Calculated properties

compound & symmetry & case & functional & result \\
\hline
MnNiP & P-62m & - & DFT-PBE & density of states within about 0.4 eV of the Fermi level 0.647 states/eV per atom; spin polarisation near the Fermi level -45.15 %; largest spin moment on one atom 2.308 μB \\
Al$_{8}$CuPtW$_{2}$ & P4/mmm, tetragonal & - & PW91 & density of states within about 0.4 eV of the Fermi level 0.175 states/eV per atom \\
Hf3Nb2Al3 & P63/mcm & Sc substituting for Nb, 25% Sc & DFT-PBEsol & density of states within about 0.4 eV of the Fermi level 0.829 states/eV per atom \\
Sr2Pd4As2BiP & P4mm & - & DFT-PBEsol & density of states within about 0.4 eV of the Fermi level 0.453 states/eV per atom \\
NiAs-type CrTe & P6$_{3}$/mmc, hexagonal & (11$\bar{2}$0) facet, 8.1 Å film & DFT-r2SCAN & density of states within about 0.4 eV of the Fermi level 0.362 states/eV per atom; spin polarisation near the Fermi level 84.19 %; largest spin moment on one atom 3.709 μB \\
Sn$_{2}$Co & I4/mcm, tetragonal & Al dopant on a Sn site ($\mathrm{Al_{Sn}}$), 1 in 16 & DFT-r2SCAN & density of states within about 0.4 eV of the Fermi level 0.497 states/eV per atom \\
B20 NiSi & - & In dopant on a Si site ($\mathrm{In_{Si}}$), 25% In & DFT-PBE & density of states within about 0.4 eV of the Fermi level 0.390 states/eV per atom \\
LuHf2Zr & P-6m2 & - & DFT-PBE & density of states within about 0.4 eV of the Fermi level 0.933 states/eV per atom \\